Simulation summary

Formula & Symmetry & Theory & Remark & Result \\
\hline
IrNi2GaB & P4/mmm, no. 123 & DFT-HSE06 & without LO-TO splitting & ω_max(Γ) 715 1/cm \\
NaO2Cl & Cmcm, no. 63 & SevenNet-l3i5 (machine-learned potential) & doubtful: it relaxed to a cell whose proportions differ from the given one's by over 8% & volume 18 Å³/atom \\